DFT results

Formula, Space group, Case, Theory, Result
ZnRhSc₄, #216, -, DFT (r2SCAN), calculated VBM–CBM gap 0.00 eV
C17H13IN2O2Pd, P-1, -, r²SCAN+rVV10, Pd–I nearest-neighbor distance 2.60 Å
LaCaON, #57, -, DFT (r2SCAN), hole effective mass along [001] 0.32 m_0; hole mass along the b-axis 7.5 m_0
CaY3Al2, Pmma, -, DFT (r2SCAN), DOS at EF 0.64 per eV per atom
Cu₃Cs₂F₈, #12, -, r²SCAN shifted to the HSE06 gap, RI at 589 nm (vibration direction 41° from a) 1.46; refractive index n for 589 nm light polarised at 26° to the c axis 1.50; nb(589 nm) 1.52
CdBaRb₂As₂, #26, -, r²SCAN + spin-orbit coupling, energy separation of the spin-split valence bands 79 meV; spin-splitting parameter α of the valence band 0.75 eV Å; spin-splitting energy ΔE (CB) 0.00 meV; linear spin-splitting coefficient of the conduction band 0.11 eV Å
CdGdFrTe₃, #63, -, r²SCAN+rVV10, Cd–Te nearest-neighbor distance 2.79 Å; Gd–Te nearest-neighbor distance 3.14 Å; Fr–Te nearest-neighbor distance 3.88 Å
Cu₂Ni₂Ca₃As₄, #164, -, DFT (r2SCAN), DOS at EF 0.36 per eV per atom
PrFrSe₄, #125, -, r²SCAN+rVV10, electron mass m* in the basal (ab) plane 0.35 m_0; conduction-band effective mass along c 1.9 m_0
AgCaSrSi₃, #69, -, DFT (r2SCAN), heat of formation -0.52 eV atom⁻¹
Mn₂I₃Br₃, #6, -, r²SCAN+U+rVV10, Mn magnetic moment 4.42 μB
Nb2GaC, R3m, -, DFT (r2SCAN), DOS at EF 0.41 per eV per atom
AuMn₂Zr₃, #123, -, DFT (r2SCAN), N_4d(EF) of Zr in states/(eV·Zr atom) 0.80; N_3d(EF) of Mn in states/(eV·Mn atom) 0.45; N_5d(EF) of Au in states/(eV·Au atom) 0.078
Zn₃Ag₂, #166, -, DFT (r2SCAN), interband contribution to ε2 at 3 eV 7.8; interband contribution to ε2 at 5 eV 2.8
Ba4Au3In, Pmm2, -, DFT (r2SCAN), ρλ product along the least favorable axis 87.2 ×10⁻¹⁶ Ω m²
SnCeNa₂I₈, #10, 119Sn Mössbauer spectrum, r²SCAN+rVV10, Sn isomer shift relative to CaSnO₃ or SnO₂ 3.26 mm/s; quadrupolar splitting for Sn 0.57 mm/s; principal EFG component Vzz at the Sn site -6.90 ×10²¹ V/m²; Sn quadrupolar asymmetry parameter ηQ 0.04